Simulation summary

trigonal molybdenum hafnium carbide (MoHfC₂) (space group #164); LDA; volume: 11.4 Å³/atom